{"formula": "AgCuGa2Te2Se2", "sg": "C2, #5", "case": "F_Te defect, in the growth limit that most favours this defect", "xc": "r²SCAN+rVV10 with HSE06 band edges", "midgap formation energy [eV]": 1.64}
{"formula": "BaCu2O2", "sg": "I4_1/amd, #141", "case": "N_O defect, in the growth limit that most favours this defect", "xc": "r²SCAN with HSE06 band edges", "midgap formation energy [eV]": 3.17}